Calculated properties

Calculations on AlAsIn2P2 (I-4m2, no. 119) (at 2 GPa) with SG4 yield an atomic volume of 23.6 Å³/atom.

With HSE06, we obtain for AuCl2IKRb3 (Pm, no. 6) an atomic volume of 41.1 Å³/atom.